Computed values

Calculations on Pb substituting for In in chalcopyrite AgInS2 (space group I-42d) (1 in 8) with vdW-DF3-opt1 yield a calculated width of the largest electronic gap close to EF of 0.317 eV and a calculated ε(lowest unoccupied) − ε(highest occupied) of 0.000 eV. In experiments on undoped AgInS2 (chalcopyrite, I-42d), the band gap is 1.9 eV (298 K, low-temperature form).

Calculations on a film with its surfaces parallel to the (100) planes of Zr3Ta2C5 (thickness ≈ 14 Å, indexed as {211} in the underlying cubic cell) with DFT-LDA yield a D(E) averaged from about 0.2 eV below to about 0.2 eV above EF of 0.419 states/eV per atom.

With HSE, we obtain for RuN2 (space group Pnnm) a D(E) averaged from about 0.4 eV below to about 0.4 eV above EF of 0.246 states/eV per atom.

With WC, we obtain for Y3AuZn2 (space group P-3m1, #164) a D(E) averaged from about 0.4 eV below to about 0.4 eV above EF of 0.852 states/eV per atom.

Calculations on a film with its surfaces parallel to the (10-11) planes of MgAg3Ga3 (≈13-Å-thick layer, indices in the ordered crystal's lattice basis) with SOGGA yield a work function Φ of 4.33 eV.

Calculations on Bi substituting for Sn (next to 3 S and 3 Se) in NbSn4S8Se2 (space group P-3m1) (1 in 16) with HSE06+D3(BJ) (remark: doubtful: it includes the strain energy of another functional's geometry) yield a substitution energy of 1.66 eV.

Calculations on Mo2WPt6Cu2Ni (space group Amm2) with EAM (force field) yield a bulk modulus B0 of 193 GPa.

With r²SCAN, we obtain for a film with its surfaces parallel to the (101) planes of La2PdGa10 (≈13-Å-thick layer, indices in the ordered crystal's lattice basis) a calculated electronic band gap of 0.00 eV.

Calculations on La2CuZn4Al3 (space group P-4m2, #115) with PET-OMat-S (machine-learned potential) yield a bulk modulus B0 of 71 GPa.

Calculations on MgMnBr6 (space group P-1, #2) with r²SCAN yield an atomic volume of 26.3 Å^3/atom.

With r²SCAN, we obtain for a neutral Al vacancy in Ba2GaAl (space group R3m) (28-atom cell) a mean radial displacement of the defect's first coordination shell (positive outward) of 0.173 angstrom and a largest atomic shift in the host crystal of 0.235 angstrom.

Calculations on Y4SeS2(10-11) (space group R-3m, #166) (13.3 Å thick film) with r²SCAN+D3(BJ) yield a work function Φ of 3.44 eV.

With GGA-PBEsol, we obtain for a neutral aluminum-on-gallium antisite defect in CuGa4AlO8 (space group F-43m, #216) (28-atom simulation cell) a D(E) averaged from about 0.4 eV below to about 0.4 eV above EF of 0.477 states/eV per atom.

With r²SCAN, we obtain for Ca2AuGa(110) (space group Fm-3m, #225) (10.2 Å thick film) a calculated electronic band gap of 0.00 eV.

With DFT-LDA, we obtain for a (110) film of K2CuO2 (about 11 Å thick (on the ordered crystal's own axes), with Ni for the outermost Cu) (remark: doubtful: the run may have ended in a false, metastable or unconverged electronic or spin state) a magnetization M of 0.20 μ_B/atom.

With r²SCAN, we obtain for a neutral aluminum-on-cobalt antisite defect (site 1 of 3) in IrCo5Al2 (space group Amm2, #38) (vs. pure elements, 32 atoms/cell) (remark: doubtful: the cells may differ in a second way, such as a distortion that only some of them made, so their differences needn't come from the stated change) a ΔEf of -2.29 eV.

Calculations on a neutral phosphorus-on-arsenic antisite defect (next to 2 Al and 2 Ga) in Ga4Al3P4As3 (space group Cm, #8) (42-atom simulation cell) with HSEsol yield a calculated width of the largest electronic gap close to EF of 2.054 eV and a calculated ε(lowest unoccupied) − ε(highest occupied) of 2.054 eV.

With r²SCAN+rVV10, we obtain for a scandium dopant on a tungsten site in tungsten diphosphide (space group Cmc2_1, #36) (on 1 of 12 sublattice sites) (remark: doubtful: it includes the strain energy of another functional's geometry) a substitution energy of -0.93 eV.

With PET-OMAD-S (machine-learned potential), we obtain for Sc6SiS5(010) (space group C2/m, #12) (11.0 Å thick film) a surface energy per unit area of 1.17 J m⁻².

With r²SCAN, we obtain for NbRhCuIn(110) (space group F-43m, #216) (6.7 Å thick film) an avg. NN distance rNN of 2.633 angstrom, a geometric slab thickness excluding atomic radii of 4.931 angstrom and a smallest interatomic separation of 2.568 angstrom.

Calculations on BaSbP2 (space group C2/m) with HSEsol yield a D(E) averaged from about 0.4 eV below to about 0.4 eV above EF of 0.037 states/eV per atom.

With r²SCAN, we obtain for TiTa8(110) (space group I4/mmm, #139) (13.9 Å thick film) a surface energy per unit area of 2.54 J m⁻².

With r²SCAN, we obtain for CdSbAsO5 (space group P-1, #2) a ρ_calc of 5.658 g cm⁻³, an avg. NN distance rNN of 1.842 angstrom, an a-axis length of 5.475 angstrom, a lattice parameter b of 6.899 angstrom, a unit-cell parameter c of 6.946 angstrom and a mean bond length at the Sb site for 5-fold coordination of 2.188 angstrom.

Calculations on the (001) surface of WRh3 (space group Pmmn) (14.2 Å film) with HSE yield a calculated electronic band gap of 0.00 eV.